First-principles data

K3SiTe3 (C2/m), (001) surface
functional: r2SCAN
E$_{surf}$: 0.27 J/m^2

MgBeTe$_{2}$ (No. 122)
functional: AFQMC on cohesion (with the RPA's size correction)
cohesive energy from auxiliary-field quantum Monte Carlo: 3.236 eV atom⁻¹
correlation fraction of the cohesive energy (E$_{coh}$^corr/E$_{coh}$): 34 %

Dy$_{4}$NiTl (No. 216)
functional: r2SCAN
cell volume per atom: 25.7 Å³ per atom

CsLiMgS$_{2}$ (No. 119)
functional: diffusion Monte Carlo on cohesion (with LDA's fixed nodes)
DMC atomization energy per atom: 3.62 eV atom⁻¹

Zn$_{2}$GaCr$_{3}$Se$_{8}$ (No. 166), double counting: following, kelvin: 600
functional: r2SCAN+DMFT at 600 K, paramagnetic
DMFT gap in the paramagnetic phase: 1.2 eV
largest screened local moment along one axis from paramagnetic DMFT: 3.17 μ_B
maximum DMFT instantaneous local moment √⟨m_z²⟩: 3.37 μ_B

LaNi$_{4}$Ga (20$\bar{2}$1) (No. 187), NM calculation
functional: r2SCAN
E$_{surf}$: 1.60 J/m^2

tetragonal TlCuMnS2 (I-4m2)
functional: r2SCAN
net magnetization: 0.00 μ_B/atom

MgMoO$_{3}$ (No. 62)
functional: r2SCAN+U
maximum local magnetic moment: 1.13 μ_B
spontaneous magnetization: 0.00 T
ferromagnetic stabilization energy relative to the lowest competing magnetic order: -10 meV per magnetic atom